Simulation summary

| compound | symmetry | case | functional | remark | result |
|---|---|---|---|---|---|
| the gas-phase ion-pair formation e⁻ + GaMe2(OH) → GaMe(OH)⁺ + CH3⁻ + e⁻ | - | - | CCSD(T)//ωB97X-D3(BJ) | not checked against measurements | thermodynamic threshold energy at 0 K 9.90 eV |
| oxidation of Si(OH)₃-SiH₃ (a cluster analogue of silicon) at its Si-Si linkage by H₂O₂ plus HCl in aqueous media | - | multi-step oxidation pathway, 3 extra explicit waters, 1 mol L⁻¹ pre-associated etchant | ωB97M-V/C-PCM//B3LYP-D4 | this method missed its lab check | Δ‡G at 25 °C (greatest increase from the reactants or any preceding local minimum) 82.8 kJ/mol; log10 of the pseudo-first-order Eyring rate constant per bond in s⁻¹ at 25 °C and 1 mol/L preassociated etchant -1.7 |
| bare W(110) slab | - | tris(dimethylamino)silane adsorbed on a full inhibitor layer of butanethiol (bound by BuSH → C4H9* + S* + ½ H2; 2.7 per nm²), less one molecule per cell,, supercell area of 1.48 nm² | optB88-vdW//r2SCAN+rVV10 | not checked against measurements | energy of molecular adsorption, with negative values meaning bound -1.10 eV |
| rearranged form of bare C54-TiSi2(001), after adsorbing 0.6 Cl per nm² | - | reaction HCl(g) → Cl(surface) + 1/2 H2(g), cell area 1.57 nm² | RPBE//r2SCAN+rVV10 | not checked against measurements; a rebuilt layer, which a real surface needn't reach | average reaction energy from zero to this coverage -1.13 eV |
| transformation of Mo(O)₂(OH)(OMo(O)₂(OH)) into Mo(O)₂F(OH) and Mo(O)₂(OH)₂ by reaction with HF under aqueous conditions | - | solutes in molecular (undissociated) form, 1 M in pure water, implicit solvation only | r2SCAN-D4/SMD//B3LYP-D4 | checked against only a few measurements; the continuum hydrates HF too weakly | free-energy change ΔG from reactants to products at 25 °C -15.9 kJ/mol |
| amorphous Si₃N₄ with surface densities of 4.3 NH₂ and 4.3 NH per nm² | - | reaction benzaldehyde → C7H6O* (in which the surface's Si-N bond parts), surface cell area 1.16 nm², p = 10 Pa | transition-state theory on rev-vdW-DF2//r2SCAN+rVV10 | this method missed its lab check on sticking probabilities; its edge-sharing tetrahedra may be unusually reactive; one patch of a glass that a learned potential made; the slab has a lower form | Arrhenius activation energy referenced to the adsorbed state at 250 °C 1.11 eV; log10(k/s⁻¹) from the adsorbed state at 250 °C 0.3; log10 of the back-reaction rate constant in s⁻¹ at 250 °C -1.3; log10 of forward reaction events per site per second at 250 °C, disregarding the reverse reaction -6.6 |
| N-decorated O vacancy near the interface of amorphous SiO₂ on amorphous InGaZnO₄ (interface model 2) | - | 0.5 Å into the a-SiO₂ from interface 2 | HSE06 | one site in one model; includes a wider rearrangement of the stack; not checked against measurements | ΔE of the passivation reaction with N₂ molecules as reference, E_F = midgap of a-InGaZnO₄ (ΔE < 0 exothermic) 1.32 eV; passivation reaction energy with NH₃ as source and 3/2 H₂ as by-product, E_F at mid-gap of amorphous InGaZnO₄ (negative if exothermic) 2.43 eV |
| Cu | Fm-3m | (111) CTB, ε_zz = +3% (z ∥ plane normal), enthalpy at the corresponding fixed σ_zz | RPBE on r2SCAN geometries | not checked against measurements | fault energy per unit area 15.5 mJ/m² |
| atomic N adsorbed on Ru(0001) | - | - | rev-vdW-DF2 | - | shortest N–Ru bond length between adsorbate and surface 1.92 Å |
| wurtzite GaN co-doped with Li (12.5% of cation sites) and Ta (12.5% of cation sites) | - | fully relaxed, single Ga₃₆Li₆Ta₆N₄₈ SQS, single domain | r2SCAN+rVV10 | - | unrelaxed-ion elastic constant C33 404 GPa |
| amorphous In-Ga-Zn-O (In:Ga:Zn = 4:2:3) | - | O atom (bonded to 2 In, 1 Ga and 1 Zn; 3.84 Å from the defect) at interstitial H (charge -1; as H on metal; nearest metals In at 1.7 Å, In at 2.1 Å, Zn at 2.9 Å, Ga at 3.0 Å and In at 3.1 Å) | r2SCAN | not checked against measurements; a learned potential made the glass; usually not the lowest form at this charge; without the cell's charged background, about 0.2 eV higher per unit of positive charge; with the core hole its sign may differ | initial-state O 1s core-level binding energy shift relative to the O average in the defect-free film -0.05 eV; initial-state chemical shift of the O 1s XPS binding energy from the same atom's defect-free value 0.03 eV |
| low-density a-InGaZnO₄ (ρ = 5.24 g/cm³) | - | O atom (bonded to 2 Ga and 2 Zn; 2.86 Å from the defect) at an O vacancy holding two H (charge +2; as one H on metal and a hydroxyl; the missing O was bonded to 2 Ga and 1 Zn; nearest metals Ga at 1.8 Å, Zn at 2.0 Å, Ga at 2.7 Å, Zn at 3.1 Å and Zn at 3.6 Å) | HSE06 on r2SCAN geometries | such values missed their lab check; a learned potential made the glass | C_Q(¹⁷O) 1.92 MHz |
| adsorbed CH₃I on the Si-terminated (011) facet of PtSi (axes chosen so that b < a < c) | - | - | r2SCAN+rVV10//rev-vdW-DF2 | the same calculation in rev-vdW-DF2 missed its lab check on binding energies | ΔG of adsorption at 200 °C and a pressure of 10 Pa, harmonic adsorbate model 0.43 eV; ΔG of adsorption at 300 °C and a pressure of 10 Pa, harmonic adsorbate model 0.64 eV; ΔG of adsorption at 400 °C and a pressure of 10 Pa, harmonic adsorbate model 0.85 eV |
| Ti-doped tetragonal Hf₀.₅Zr₀.₅O₂ (P42/nmc) with 6.25% of the cation sites substituted | - | ε_xx = ε_yy = -2% referred to the polar phase's (001) plane, this phase's own lowest-energy orientation, one SQS realization, Hf₁₅Zr₁₅Ti₂O₆₄ | PBEsol | the same calculation in r2SCAN+rVV10 missed its lab check; functionals disagree widely | mean strain-clamped static permittivity, electronic plus ionic 47.6; strain-clamped static relative permittivity normal to the film, fourfold axis perpendicular to the film normal 66.4; smallest principal component of the clamped static dielectric tensor 20.1; ε_2^S (static, ε_1^S ≤ ε_2^S ≤ ε_3^S, principal values) 52.1; largest principal static dielectric constant at fixed strain 70.5 |
| CoAl | Pm-3m | free-standing 1.87 nm thick (111) film, 23 atomic layers, both faces Al-terminated | PBEsol | this method missed its lab check on elements' work functions | Φ 4.63 eV |
| ScCl adsorbed on Sc/Si-terminated ScSi(010) (axes c < a < b) | - | - | optB88-vdW//rev-vdW-DF2 | the same calculation in rev-vdW-DF2 missed its lab check; the program warned about an electronic state | formation energy with Sc(s), HCl(g) and H₂(g) as reference states -1.89 eV |
| amorphous In-Ga-Zn oxide (In:Ga:Zn = 4:1:1) | - | O atom (neighbours Zn at 2.05 Å (which has 4 O), In at 2.07 Å (6 O), In at 2.12 Å (6 O)), defect-free, quenched sample 4, 1 eV broadening, energy scale calibrated to ZnO's measured peak | LAK with a full core hole on r2SCAN geometries | not checked against measurements; a learned potential made the glass | O K-edge absorption cross section at the 1st of 3 peaks 1.42 Mb; oxygen K-edge photoabsorption cross section at peak 2 of 3 0.52 Mb; O K-edge XANES peak cross-section (peak 3 of 3) 0.48 Mb |
| c-Si | - | pair made of nitrogen in an interstitial position and carbon in an interstitial position, charge 0, Cs symmetry, local vibrational mode: the highest of 6, shared by the defect's N and C | r2SCAN | - | harmonic wavenumber shift Δν for ¹⁵N-for-¹⁴N substitution at the defect's nitrogen atom -7.0 cm^-1; harmonic isotopic shift Δν relative to ¹²C on ¹³C labeling of the defect's C atom -25.9 cm^-1; isotopic shift Δν in the harmonic approximation (³⁰Si relative to ²⁸Si at a site 1.79 Å from the C of the defect) -2.1 cm^-1 |
| H-covered Si(001)-2×1, with one C atom just under the site | - | reaction SiH2(g) + H* → SiH3* (insertion in a surface bond) at a surface Si atom, 2.36 nm² cell | RPBE//r2SCAN+rVV10 | not checked against measurements; a structure isn't fully relaxed | E_rxn (product vs. separated reactants) -2.33 eV |
| the gas-phase reaction Sn(vinyl)Cl3 → SnCl3 + vinyl | - | - | r2SCAN-D4//PBE0-D3(BJ) | not checked against measurements | enthalpy of bond dissociation at 298 K 277.3 kJ/mol |
| CH₂-bridged OSG (SiCOH) with CH₂ at 25% of the bridging sites (modeled as Si₃₂C₁₆O₄₈H₃₂) | - | one Xe atom, most stable site in a single supercell, center 2.72 Å from the nearest unperturbed host atom, shortest guest–host distance d(Xe–H) = 2.89 Å, static | r2SCAN+rVV10 | the glass is a bond-switching model | net Bader charge of the xenon atom 0.04 e; maximum atomic displacement of the glass 0.29 Å; E_strain (glass) 0.03 eV |
| the gas-phase dissociative electron attachment e⁻ + AlCl2(AsH3) → AlCl(AsH3)⁻ + Cl | - | - | B2GP-PLYP-D3(BJ)//ωB97X-D3(BJ) | not checked against measurements | thermodynamic threshold energy at 0 K 3.14 eV |
| SiCl₂_ads on iridium (111) | - | - | RPBE//rev-vdW-DF2 | the same calculation in rev-vdW-DF2 missed its lab check | E_ad (negative = bound) -2.64 eV; ΔE_f (vs. HCl(g), SiH₄(g), H₂(g)) -2.72 eV |
| SiH₃Cl/HfSi(210) (Si termination, lattice parameters b < c < a) | - | - | rev-vdW-DF2 | this method missed its lab check | E_ad (negative = bound) -1.59 eV; ΔE_f (vs. SiH₄(g), HCl(g), H₂(g)) -2.34 eV |
| wurtzite AlN with Ti on 2.08% of the cation sites and C on 2.08% of the anion sites | - | fully relaxed, single Al₄₇TiCN₄₇ SQS, single domain | HSE06 | not checked against measurements | piezoelectric stress constant e33 1.56 C/m2; piezoelectric stress constant e31 -0.59 C/m2; piezoelectric stress constant e15 -0.30 C/m2; clamped-film piezoelectric coefficient e31,f -1.06 C/m2 |
| alpha-quartz SiO2 | P3221 | Cu on Si's site, in its lowest form at each charge | HSE06 | the supercell may bias an open shell's anisotropy; not checked against measurements | rate of change of formation energy with (001) in-plane biaxial tensile strain at charge 0 -4 meV/%; strain derivative of the defect formation energy for uniaxial stress along [100] (tensile strain positive), charge state 0, minimum over defect orientations -5 meV/%; maximum ∂E_form/∂ε over orientations, uniaxial tension along [100] with lateral relaxation, charge state 0 0 meV/% |
| hydroxylated MgO(111) surface with 13.1 bridging OH groups per nm² | - | surface Mg atom (bonded to 6 O; 1.1 Å below the surface's top heavy atom; one of 12 alike) | r2SCAN ΔSCF on r2SCAN+rVV10 geometries | - | ΔE_B(Mg 2p3/2) relative to the substrate line 0.14 eV; initial-state contribution to the Mg 2p3/2 core-level shift relative to the substrate peak -0.08 eV; final-state contribution to the Mg 2p3/2 core-level shift relative to the substrate peak 0.22 eV |
| single Al adatom on the mixed Al/Sc-terminated (211) surface of L1_2-Al₃Sc | - | unreconstructed surface, lowest-energy termination | r2SCAN | this method missed its lab check on pure metals' adatoms; uses lower magnetic states in which it wasn't relaxed | migration barrier along [01-1] 0.76 eV; Q_∥ (E_f + E_m) for diffusion parallel to [01-1], stoichiometric crystal at 300 °C 0.97 eV; activation energy for migration across [01-1] 1.49 eV; sum of formation and migration energies for diffusion across [01-1], stoichiometric composition at 300 °C 1.69 eV; E_m across [01-1] (from the lowest metastable state on the path) 1.22 eV |
| the gas-phase dissociative ionization e⁻ + SiCl3(OtBu) → SiCl3 + OtBu⁺ (rearranged) + 2 e⁻ | - | - | B2GP-PLYP-D3(BJ)//ωB97X-D3(BJ) | not checked against measurements | thermodynamic threshold energy at 0 K 10.94 eV |
| the reaction CHCHCHCO* + O* → CCHCHCO* + OH* on Rh(111) | - | - | harmonic transition-state theory on optB88-vdW//rev-vdW-DF2 | the same calculation in rev-vdW-DF2 missed its lab check on barriers | log10 of the forward rate constant in site⁻¹ s⁻¹ at 200 °C and unit coverages 0.3; log10 of the forward rate constant in site⁻¹ s⁻¹ at 300 °C and unit coverages 2.6; log10 of the forward rate constant in site⁻¹ s⁻¹ at 400 °C and unit coverages 4.2; log10 of the site-normalized backward rate constant in s⁻¹ at unit coverages, 300 °C 2.3 |
| Si₄O₅N₂ film on the Si(001) substrate | - | Si atom (bonded to 3 O at 1.58 to 1.74 Å and 1 N at 1.69 Å; 1.8 Å from the defect's centre; 1.6 Å into the amorphous Si4O5N2 from the interface) at an N vacancy (charge +1; 3.0 Å into the amorphous Si4O5N2 from the interface) in a stack | PBEsol ΔSCF on HSE06 geometries | atoms' shifts narrowly missed their lab check; one small model of the interface; atoms move off their sites; the frozen core made Si's shifts 12% too large in test molecules; includes this model's interface dipole | binding-energy shift of the Si 2p photoemission line from its mean position in the defect-free Si interior 3.92 eV; Si 2p core-level shift in the initial-state approximation, relative to the average for atoms inside the silicon in the absence of the defect 2.27 eV; final-state relaxation part of the Si 2p chemical shift vs. the average line inside defect-free silicon 1.65 eV |
| wurtzite GaN | P6₃mc | silicon-on-nitrogen substitution, N↑ − N↓ equivalent to 2 μB at q = +1 and 1 μB at q = 0 | HSE06 | one charge is never the lowest (negative U); the same atoms are lower as another defect | mass-weighted lattice relaxation ΔQ between the +1 and 0 charge states 1.55 amu^½ Å; largest atomic displacement between the +1 and 0 charge states 0.10 Å |